Simulation summary

Crystal, Space group, Case, Method, E_vac − E_F [eV]
orthorhombic Pt4Pd2Ge3, "Amm2, #38", "(0 1 0) face, d_slab = 11.6 Å", PBE, 5.0